Simulation summary

formula, theory, minimum distance across the interface d_min [Å], interface dipole potential [eV]
tantalum phosphide (001)/strontium metasilicate (11-1), r²SCAN+rVV10, 1.73, 0.72